Compound  Space group  System  Theory  Remark  Volume [Å³/atom]
WPt5  No. 123  at a pressure of 16 GPa  PBEsol  -  14.4
Sc2In2GaN5  No. 166  -  MS0  -  11.5
Bi3SbTe6  No. 166  at a pressure of 4 GPa  r2SCAN+rVV10  -  31.5
Mn2Fe4PdNi5  No. 25  -  r²SCAN  doubtful: it relaxed to a cell whose proportions differ from the given one's by over 8%  12.0
Ti3NbSi2  No. 42  -  PET-OMat-S (machine-learned potential)  -  15.8
Y2ZnIn  No. 44  -  PET-MAD-S 1.6 (machine-learned potential)  -  24.8
La4Y2Si3Se3  No. 12  -  HSE06  -  28.1
La3Si2  No. 127  -  PBEsol  -  26.8